| formula | space group | theory | magnitude of the Br quadrupole coupling constant [MHz] | highest pure quadrupole resonance frequency of bromine [MHz] |
|---|---|---|---|---|
| Sr2(CN2)Br2 | C2/m | DFT (r2SCAN) | 14.0 | 7.48 |